DFT results

amorphous InGaZnO4, O vacancy (charge +1; the missing O was bonded to 1 Ga and 2 Zn; nearest metals Zn at 1.8 Å, Ga at 1.8 Å, Zn at 2.3 Å, Zn at 2.6 Å and Zn at 3.2 Å) by HSE06 (remark: not checked against measurements; a learned potential made the glass; it may ionize in a larger cell) → ΔE vs. the mean of the q+1 and q−1 charge states (state q never stable if ΔE > 0) 1.08 eV
amorphous indium gallium zinc oxide with an atomic ratio of In:Ga:Zn = 3:2:1, O vacancy holding one H (charge 0; as H on metal; the missing O was bonded to 1 In, 1 Ga and 1 Zn; nearest metals Ga at 1.9 Å, In at 2.0 Å, Zn at 2.3 Å, In at 2.8 Å and Ga at 3.0 Å) by HSE06 (remark: not checked against measurements; a learned potential made the glass; it may ionize in a larger cell) → ΔE vs. the mean of the q+1 and q−1 charge states (state q never stable if ΔE > 0) 1.03 eV
amorphous indium gallium zinc oxide with an atomic ratio of In:Ga:Zn = 4:2:3, O vacancy holding one H (charge 0; as H on metal; the missing O was bonded to 1 In, 1 Ga and 1 Zn; nearest metals Ga at 2.1 Å, Zn at 2.2 Å, In at 2.5 Å, Zn at 3.0 Å and Zn at 3.5 Å) by HSE06 (remark: not checked against measurements; a learned potential made the glass; a separate and much higher structure than the next lower charge's; it may ionize in a larger cell) → ΔE vs. the mean of the q+1 and q−1 charge states (state q never stable if ΔE > 0) 1.70 eV
amorphous indium gallium zinc oxide with an atomic ratio of In:Ga:Zn = 1:2:1, O vacancy (charge +1; the missing O was bonded to 3 Ga; nearest metals Ga at 1.8 Å, Ga at 1.9 Å, Ga at 2.2 Å, Zn at 2.8 Å and Ga at 3.5 Å) by HSE06 (remark: not checked against measurements; a learned potential made the glass) → ΔE vs. the mean of the q+1 and q−1 charge states (state q never stable if ΔE > 0) 1.09 eV